crystal, space group, case, method, remark, mean electron effective mass [m_e]
Pb4SSe3, Cmmm, -, r2SCAN meta-GGA, doubtful, 0.16
CdNa2Se4Si, I-42m, -, DFT (PBEsol), -, 0.19
Li2S2SeSi, Imm2, -, r2SCAN meta-GGA, -, 0.38
CaS3Sn2, P-3m1, -, WC, -, 0.20
Cd5Mg2STe6, Cm, +2% uniaxial deformation along [010], r2SCAN meta-GGA, -, 0.14
Cu2SiSe3, Cmc21, -, DFT (PBEsol), -, 0.08
Cd3GeS3Te, Amm2, -, HLE17, -, 0.46
HgSe2TeZn2, Cm, -, DFT (PBEsol), doubtful: the gap is so narrow that the bands may be inverted, 0.04
O4SbTa, Cmc2_1, -, r2SCAN meta-GGA, -, 1.39
Ge2H12B2N2, P21/c, -, DFT-LDA, -, 0.74
MgSeTeZn, R3m, -, AM05, -, 0.11
C6H4N2Se, P2_1/c, at 6 gigapascals, DFT-LDA, doubtful: the result may have an error that comes from the set-up or the analysis, 2.83